DFT results

W on the Ni site at the Σ3 (111)[11̄0] symmetric tilt grain boundary of CsCl-type NiAl, 1.76 solute atoms per nm² / r2SCAN (remark: not checked against measurements) / segregation energy from the same sort of site in bulk NiAl (negative if bound) at the most stable site: -0.38 eV